{"formula": "rock-salt SnS", "sg": "Fm-3m", "xc": "G₀W₀@HSE06 with spin-orbit coupling", "E_inv (G0W0, negative for inverted bands) [eV]": -0.41, "energy margin of the class assignment at the G0W0 level [eV]": 0.41, "persistent inversion energy in the single-shot GW approximation [eV]": 0.00}
{"formula": "HfZrCo4Si2", "sg": "P-1", "xc": "r²SCAN", "net spin moment [Bohr magnetons per atom]": 0.00}
{"formula": "MnFeO2(OH)", "sg": "P-3m1", "xc": "r2SCAN+U+rVV10", "maximum on-site magnetic moment [μ_B]": 4.14, "magnetization [T]": 0.00, "energy advantage of parallel spin alignment over the best alternative arrangement [meV per magnetic atom]": -177}
{"formula": "Ge1 Nb3 V2", "sg": "C2", "xc": "r²SCAN", "crystal density [g/cm^3]": 7.91, "E_compound − E_competing phases [meV/atom]": 30, "cohesive energy (E_coh) [eV atom⁻¹]": 5.68, "total density of states (TDOS) at E_F [per eV per atom]": 0.97}